First-principles data

r²SCAN gives Ba2Mg4SbAsBi2 [Cm] a volume of 32 Å3/atom. GGA-PBEsol gives the (100) facet of CoTi3 [Imm2] (7.1 Å slab) a surface formation energy of 2.3 J/m^2. OFR2 gives C on the N site (next to 4 Sc and 2 Y) in InSc6YN8 [C2/m] (sublattice concentration 1/16) (remark: doubtful: it includes the strain energy of another functional's geometry) a substitution energy of 4.1 eV. HSE predicts that the (110) surface of Mg4In3Ga [P4/mmm] (4.5 Å film) (remark: doubtful: it includes the strain energy of another functional's geometry) has a surface formation energy of 0.6 J/m^2. HSE gives a (001)-oriented slab of PtCa2As2 (thickness ≈ 10 Å, indices referred to the ordered cell, Sb substituted for the outermost As) a WF of 4.9 eV. r²SCAN predicts that Ga5BAs6 [Pm] has a volume of 21 Å3/atom. MACE-MPA-0 (machine-learned potential) gives a neutral As-on-Al antisite (4-fold site) in In3AlN2As2 [Pm] (32-atom cell, from the pure elements) an E_f of 2.6 eV. HSE gives the (100) facet of IrSr2O3 [Immm] (5.5 Å slab) (remark: doubtful) a WF of 3.3 eV. r²SCAN predicts that the (100) surface of CsAgCdTe2 [I-4m2] (9.1 Å film) has a conduction band minimum below the vacuum level of 2.9 eV. GGA-PBEsol predicts that Ca4MnHgO6 [C2/m] (remark: doubtful: the cell and its end members may not have kept one structure) has an energy relative to the composition-weighted average of Ca2HgO3 and Ca2MnO3 in their Immm forms of -15.35 meV atom⁻¹. PBEsol+DMFT predicts that Al4Fe5W [P4/mmm] has a calculated E_gap of 0.0 eV. GGA-PBEsol gives Zn2CuGaS4 [I-42m] an elastic tensor component C33 of 113.1 GPa, an elastic tensor component C44 of 50.09 GPa, a Poisson's ratio from the Hill-averaged bulk and shear moduli of 0.310, an isotropic aggregate V_P of 5.502 km/s, a v_t (polycrystal) of 2.888 km/s and a Debye temperature from elastic constants of 361.9 K. rev-vdW-DF2 gives Pb on the Pt site (next to 6 Bi) in Bi3Pt2Te [P-3] (sublattice concentration 1/12) a N(E) within ~0.4 eV of E_F of 0.462 states/eV per atom. GGA-PBEsol predicts that a neutral vacancy on the Cd sublattice (site 3 of 4) in Cd4Mg2SeTe5 [Pmm2] (simulation box of 24 atoms) (remark: doubtful: the moment doesn't fit the electron count, so bands are partly filled on this k-mesh) has a total spin moment per cell of 0.716 μ_B and a maximum atom-resolved spin moment of 0.119 μ_B. r²SCAN predicts that the (001) facet of NbVO4 [C2/m] (6.2 Å slab) has a maximum atom-resolved spin moment of 1.553 μ_B. GGA-PBEsol predicts that a (001) film of YFe4Sn6 (about 9 Å thick (on the ordered crystal's own axes), with Si for the outermost Sn) has a WF of 4.9 eV.